We ran LDA on Mo substituting for Ru (site 5 of 5) in Ru5Ir2Ni3 (P3m1) (20% Mo) and found that its DOS within ~0.4 eV of EF is 1.204 states/eV per atom, its spin polarization near EF is -17.01 %, its net μ_spin per cell is 1.328 μ_B and its largest on-site spin moment is 0.532 μ_B.

We ran r2SCAN on As substituting for Ge (9-fold site) in Ca5Ge3 (I4/mcm) (1 in 12) and found that its DOS within ~0.4 eV of EF is 0.267 states/eV per atom.

When the neutral Hf vacancy (Vac_Hf) (site 2 of 3) in Hf3TiVN5 (R3m) (40-atom cell) is calculated with r2SCAN+D3(BJ), the DOS within ~0.4 eV of EF is 0.391 states/eV per atom, the spin polarization near EF is 27.18 %, the net μ_spin per cell is 7.17 μ_B and the largest on-site spin moment is 1.639 μ_B.

When Zr5Pb3Se (P6_3/mcm) is calculated with r2SCAN+SOC, the DOS within ~0.4 eV of EF is 0.472 states/eV per atom.

When ZrTa2Ir9 (P4/mmm) is calculated with WC, the DOS within ~0.4 eV of EF is 0.495 states/eV per atom.

We ran PBEsol on the neutral Ga vacancy (VGa) (10-fold site) in CaNi4Ga8 (C2/m) (26-atom cell) and found that its DOS within ~0.4 eV of EF is 0.436 states/eV per atom.

When Sn-site Cd (CdSn) in Ba5Al5Sn (P-6m2) (1 in 4) is calculated with OFR2, the DOS within ~0.4 eV of EF is 0.502 states/eV per atom.

When Ir2NiCu2Al5 (Amm2) is calculated with PBEsol, the DOS within ~0.4 eV of EF is 0.293 states/eV per atom.